scalar-relativistic r2SCAN gives an isolated pair of neutral Br and Pd atoms (lowest electronic state found, head-on collision, by centre-of-mass energy) (remark: not checked against measurements) a distance of closest approach (at 1 eV) of 1.807 Å, a distance of closest approach (at 3 eV) of 1.728 Å, a distance of closest approach (at 10 eV) of 1.573 Å, a distance of closest approach (at 30 eV) of 1.371 Å, a distance of closest approach (at 100 eV) of 1.121 Å and a distance of closest approach (at 300 eV) of 0.896 Å.

transition-state theory on rev-vdW-DF2//r2SCAN+rVV10 gives the reaction Mo(CO)6 → Mo(CO)5* + CO at a full inhibitor layer of 1,3-dimethylimidazol-2-ylidene (bound by IMe + H* → C5H9N2*; 0.7 per nm²) on amorphous SiO2 with 4.1×10¹⁴ OH/cm² (in-plane cell area 1.45 nm², pressure of the gas 10 Pa) (remark: not checked against measurements; an unconfirmed saddle; one patch of a glass that a learned potential made; the slab has a lower form; with estimated vibrations) a Arrhenius activation energy of the reaction from the adsorbed state (250 °C) of 1.07 eV, a log10 of the rate constant of the reaction from the adsorbed state in s⁻¹ (250 °C) of 2.1, a log10 of the reverse rate constant in s⁻¹ (250 °C) of 5.2 and a log10 of the reaction probability per collision (250 °C) of -10.4.

ωB97M-V//ωB97X-D3(BJ) predicts that the reaction SnF2(OH)2(g) → SnF2(OH)(g) + OH(g) (remark: not checked against measurements) has a bond dissociation energy at 0 K of 3.66 eV.

LDA on r2SCAN+rVV10 geometries gives a shorted capacitor of wurtzite GaN (0001) between Ta-ended TaN(111) electrodes (8 cation planes thick, rock-salt TaN strained to fit the film, single domain) (remark: not checked against measurements; an interface reacted; a band edge is near the Fermi level in r2SCAN+rVV10, so carriers may spill into the film) an out-of-plane electric field in the film (negative if it opposes the polarization) of -2.7 MV/cm.

PBE0-D3(BJ) gives the gas-phase reaction SiH(NMe2)3 → Si(NMe2)3 + H a Si-H distance to the leaving ligand in the reactant of 1.490 Å, a total Wiberg-Mayer bond order to the leaving ligand of 0.85, a relaxed force constant of the bond that breaks of 272 N/m, a Bader charge on the leaving ligand in the reactant of -0.70 e and an electronic dissociation energy to unrelaxed fragments of 399 kJ/mol.

r2SCAN+rVV10 gives the reaction Zr(NMe2)4 → C8H23N4Zr* + H* (by C-H scission; Zr(NMe2)4 = tetrakis(dimethylamido)zirconium) on pristine Cu(111) (0.88 nm² supercell) (remark: not checked against measurements) a reaction energy (from the separated reactants to the adsorbed products, with the surface annealed) of -1.49 eV.

r2SCAN+rVV10 predicts that a single Ti atom adsorbed on a suspended 2H-WS2 monolayer (remark: such values missed their lab check) has a transition level above valence band (+2/+1) of -0.04 eV, a transition level below conduction band (+2/+1) of 2.02 eV and a transition level relative to the vacuum level (+2/+1) of -6.00 eV.

harmonic transition-state theory on rev-vdW-DF2 predicts that *MoOF4 → *MoF4 + *O over Mo(110) (remark: this method missed its lab check on barriers; the barrier may be too low, as DFT didn't follow the whole path; it probably has a faster way to split) has a log10 of the forward rate constant in s⁻¹ (200 °C) of 11.3, a log10 of the forward rate constant in s⁻¹ (300 °C) of 11.6, a log10 of the forward rate constant in s⁻¹ (400 °C) of 11.8, a log10 of the backward rate constant in s⁻¹ (300 °C, per site at unit coverages) of 3.1 and a log10 of the reaction probability per collision from the gas (300 °C) of 0.0.

DD-r2SCAN gives As on Al's site in α-Al2O3 (R-3c) (in its lowest form at each charge) (remark: not checked against measurements) a lowest principal value of the elastic dipole (positive if it expands the crystal) (charge +2, Fermi level at the valence band top) of -2.2 eV, a middle principal value of the elastic dipole (positive if it expands the crystal) (charge +2, Fermi level at the valence band top) of -2.2 eV and a highest principal value of the elastic dipole (positive if it expands the crystal) (charge +2, Fermi level at the valence band top) of 14.5 eV.

LAK on r2SCAN geometries predicts that a Ga atom (neighbours O at 1.82, 1.82 and 1.89 Å; nearest metal In at 2.81 Å; 1.9 Å from the defect) with the most spin in its sphere at an O vacancy holding one H (charge 0; as H on metal; the missing O was bonded to 2 In, 1 Ga and 1 Zn; nearest metals Zn at 1.9 Å, Ga at 1.9 Å, In at 2.0 Å, In at 2.4 Å and Zn at 3.2 Å) in non-crystalline InGaZnO4 formed by cooling at 3 kelvin per picosecond (remark: a learned potential made the glass; it may ionize in a larger cell; this form is never the stable one in HSE06) has a net s spin on the atom (in its PAW sphere) of 0.070 electrons, a net p spin on the atom (in its PAW sphere) of 0.096 electrons and a net d spin on the atom (in its PAW sphere) of 0.014 electrons.

RPBE ΔSCF on r2SCAN+rVV10 geometries gives a Zr atom (bonded to 4 Cl, and to Ru of the surface) of intact adsorbed ZrCl4 on bare RuAl (110) substrate (θ = 1.00 nm⁻²) (remark: not checked against measurements; less sure for a transition metal in a compound) a core-level Zr 3d5/2 binding-energy shift (relative to Zr bonded to 4 Cl in gaseous ZrCl4, after adding the adsorbate-free surface's work function) of -4.32 eV.

r²SCAN gives the F dopant at the O site of amorphous In-Zn-O with cation ratio In:Zn = 1:2 (charge state +1, fluoride ion, F–Zn bond lengths 1.96, 2.00 and 2.07 Å) (remark: a learned potential made the glass) a highest harmonic wavenumber of the defect's atoms, with the host held of 431 cm-1 and a Bader charge of that F of -0.78 e.